Computed values

r2SCAN run on AlIn₃P₂As₂ (P3m1) finished: a-axis lattice constant = 4.156 angstrom, unit-cell edge length c = 13.72 angstrom, calculated density = 4.716 g/cm^3, average nearest-neighbor distance ⟨d_NN⟩ = 2.532 angstrom
r2SCAN run on Cu₃Zr₅ (P4/mmm), biaxially strained by +1% in the (001) plane finished: lattice strain perpendicular to the (001) planes = -1.216 %